| crystal | symmetry | method | result |
|---|---|---|---|
| NiPd<sub>5</sub>Al<sub>6</sub> | Immm | r2SCAN | mean Bader charge (Ni) -1.51 e; mean Bader charge (Pd) -1.86 e; mean Bader charge (Al) 1.80 e |
| Tl5ScSe4 | C2/m | r2SCAN+rVV10 | mean Bader charge (Tl) 0.46 e; mean Bader charge (Sc) 1.81 e; mean Bader charge (Se) -1.02 e |
| CsNiAsF<sub>6</sub> | C2 | r2SCAN+U | mean Bader charge (Cs) 0.95 e; mean Bader charge (Ni) 1.49 e; mean Bader charge (As) 2.05 e; mean Bader charge (F) -0.75 e |
| SbTeAt | P3m1 | r2SCAN+rVV10 | mean Bader charge (Sb) 0.67 e; mean Bader charge (Te) -0.36 e; mean Bader charge (At) -0.31 e |
| Ni<sub>2</sub>PtCu | I4/mmm | r2SCAN | mean Bader charge (Ni) 0.22 e; mean Bader charge (Pt) -0.66 e; mean Bader charge (Cu) 0.22 e |
| CaMgZnAl | F-43m | r2SCAN | mean Bader charge (Ca) 1.23 e; mean Bader charge (Mg) 1.47 e; mean Bader charge (Zn) -1.13 e; mean Bader charge (Al) -1.56 e |
| Y<sub>4</sub>Ge<sub>5</sub>Si<sub>2</sub> | P2/m | r2SCAN | mean Bader charge (Y) 1.62 e; mean Bader charge (Ge) -0.92 e; mean Bader charge (Si) -0.92 e |
| LaHfO<sub>2</sub>N | I2<sub>1</sub>2<sub>1</sub>2<sub>1</sub> | r2SCAN | mean Bader charge (La) 2.05 e; mean Bader charge (Hf) 2.55 e; mean Bader charge (O) -1.41 e; mean Bader charge (N) -1.78 e |
| Hf<sub>2</sub>Zn<sub>2</sub>In | P4/mbm | r2SCAN | mean Bader charge (Hf) 1.28 e; mean Bader charge (Zn) -1.06 e; mean Bader charge (In) -0.43 e |
| ScCd<sub>3</sub> | P6<sub>3</sub>/mmc | r2SCAN | mean Bader charge (Sc) 1.44 e; mean Bader charge (Cd) -0.48 e |
| Sr2Au4Sn3Ge | P-4m2 | r2SCAN | mean Bader charge (Sr) 1.45 e; mean Bader charge (Au) -0.99 e; mean Bader charge (Sn) 0.33 e; mean Bader charge (Ge) 0.05 e |
| SrCuAg | I-4m2 | r2SCAN | mean Bader charge (Sr) 1.38 e; mean Bader charge (Cu) -0.57 e; mean Bader charge (Ag) -0.81 e |
| SrAl<sub>4</sub>Sb<sub>2</sub>O<sub>12</sub> | I4/m | r2SCAN | mean Bader charge (Sr) 1.73 e; mean Bader charge (Al) 2.59 e; mean Bader charge (Sb) 3.09 e; mean Bader charge (O) -1.52 e |
| La<sub>5</sub>Ga<sub>4</sub>SnSb<sub>10</sub> | P1 | r2SCAN+rVV10 | mean Bader charge (La) 1.51 e; mean Bader charge (Ga) 0.08 e; mean Bader charge (Sn) 0.05 e; mean Bader charge (Sb) -0.79 e |
| CsBiMo<sub>2</sub>O<sub>8</sub> | P-3 | r2SCAN | mean Bader charge (Cs) 0.92 e; mean Bader charge (Bi) 2.18 e; mean Bader charge (Mo) 2.71 e; mean Bader charge (O) -1.06 e |
| Ce<sub>3</sub>Ru<sub>4</sub>Al<sub>12</sub> | P6<sub>3</sub>/mmc | r2SCAN | mean Bader charge (Ce) 1.20 e; mean Bader charge (Ru) -4.21 e; mean Bader charge (Al) 1.10 e |
| U(PO<sub>4</sub>)F<sub>2</sub> | Pmmn | r2SCAN+rVV10 | mean Bader charge (U) 3.09 e; mean Bader charge (P) 3.91 e; mean Bader charge (O) -1.44 e; mean Bader charge (F) -0.61 e |
| C<sub>13</sub>H<sub>13</sub>N<sub>3</sub>O<sub>3</sub> | P2<sub>1</sub> | r2SCAN+rVV10 | mean Bader charge (C) 0.31 e; mean Bader charge (H) 0.21 e; mean Bader charge (O) -1.25 e; mean Bader charge (N) -1.01 e |
| Fe7Ir | P4/mmm | r2SCAN | mean Bader charge (Fe) 0.18 e; mean Bader charge (Ir) -1.24 e |
| BaSn<sub>2</sub>F<sub>6</sub> | C2/c | r2SCAN | mean Bader charge (Ba) 1.76 e; mean Bader charge (Sn) 1.55 e; mean Bader charge (F) -0.81 e |
| Sc<sub>2</sub>AuZn | Pmmn | r2SCAN | mean Bader charge (Sc) 1.55 e; mean Bader charge (Au) -2.14 e; mean Bader charge (Zn) -0.96 e |
| C<sub>18</sub>H<sub>13</sub>Cl<sub>2</sub>NO<sub>2</sub> | P-1 | r2SCAN+rVV10 | mean Bader charge (C) 0.18 e; mean Bader charge (H) 0.07 e; mean Bader charge (O) -1.18 e; mean Bader charge (N) -1.29 e; mean Bader charge (Cl) -0.24 e |
| C10H10CrO5S | P-1 | r2SCAN+rVV10 | mean Bader charge (Cr) 1.28 e; mean Bader charge (H) 0.04 e; mean Bader charge (C) 0.41 e; mean Bader charge (O) -1.21 e; mean Bader charge (S) 0.26 e |
| MnRh<sub>4</sub>ZnGa<sub>2</sub> | P4/mmm | r2SCAN | mean Bader charge (Mn) 0.89 e; mean Bader charge (Rh) -0.64 e; mean Bader charge (Zn) 0.50 e; mean Bader charge (Ga) 0.59 e |
| EuFe4Sb12 | Im-3 | r2SCAN | mean Bader charge (Eu) 1.32 e; mean Bader charge (Fe) 0.00 e; mean Bader charge (Sb) -0.11 e |
| Pd<sub>2</sub>AuSn<sub>4</sub> | C2/m | r2SCAN | mean Bader charge (Pd) -0.66 e; mean Bader charge (Au) -0.80 e; mean Bader charge (Sn) 0.53 e |
| Sc<sub>6</sub>Fe<sub>2</sub>Ge | Immm | r2SCAN | mean Bader charge (Sc) 1.13 e; mean Bader charge (Fe) -2.19 e; mean Bader charge (Ge) -2.40 e |
| C<sub>22</sub>H<sub>44</sub>N<sub>2</sub>O<sub>4</sub> | P-1 | r2SCAN+rVV10 | mean Bader charge (C) 0.29 e; mean Bader charge (H) 0.03 e; mean Bader charge (O) -1.22 e; mean Bader charge (N) -1.32 e |
| KCaBiCl<sub>6</sub> | P-31c | r2SCAN+rVV10 | mean Bader charge (K) 0.88 e; mean Bader charge (Ca) 1.60 e; mean Bader charge (Bi) 1.77 e; mean Bader charge (Cl) -0.71 e |
| Pd<sub>2</sub>Pt<sub>9</sub>Zn | P4/mmm | r2SCAN | mean Bader charge (Pd) 0.18 e; mean Bader charge (Pt) -0.13 e; mean Bader charge (Zn) 0.82 e |
| AlBr<sub>3</sub>·6H<sub>2</sub>O | R-3c | r2SCAN+rVV10 | mean Bader charge (Al) 2.62 e; mean Bader charge (O) -1.35 e; mean Bader charge (H) 0.63 e; mean Bader charge (Br) -0.69 e |
| Nd<sub>2</sub>Te<sub>5</sub> | Cmcm | r2SCAN+rVV10 | mean Bader charge (Nd) 1.71 e; mean Bader charge (Te) -0.68 e |